Computed values

Task: estimate the GGA-PBEsol result for TiMo$_{2}$B$_{6}$ (#166).
Answer: aggregate compressional wave velocity V$_{P}$ 9.178 km/s, polycrystalline transverse sound velocity 5.434 km/s and Debye characteristic temperature from elastic data 877.2 K